Simulation summary

HSE predicts that a hydrogen interstitial defect in zinc-blende GaAs in F-43m, cubic (charge 0, spin 1/2, about C3v symmetry, nucleus: As with 4 Ga at 2.43 to 2.46 Å, 3.63 Å from the atom with the most spin, mean of 3 alike) (remark: this charge is never the stable one; the isotropic part lacks core polarization; in a test radical the isotropic part was over 25% off the all-electron value) has a ⁷⁵As isotropic hfcc of 55.8 MHz and an axial hyperfine interaction parameter b for ⁷⁵As (where A∥ = a + 2b) of -1.20 MHz.